cubic In2O3 (space group Ia-3) in which Mo replaces 1.56% of the In atoms (4.8×10²⁰ cm⁻³), periodically repeated neutral dopants, site with 6 O neighbors and point symmetry -3, r2SCAN lattice constants of the pristine host, no SOC
functional: r2SCAN
remark: not checked against measurements; another form is close in energy, and other methods may prefer it; dopant states pin the Fermi level, so the carrier count is an estimate
average minority-spin Mo d-level energy in the conduction band above the valence-band edge: 4.57 eV
lowest energy of the minority-spin Mo d-like level lying in the conduction band, measured from the valence-band maximum: 4.43 eV
highest energy of the minority-spin Mo d-like states in the conduction band above the top of the valence band: 4.66 eV
fractional occupation of the conduction-band Mo d level in the minority spin channel: 0.0 %
minority-spin Mo d conduction-band level weight on Mo: 55 %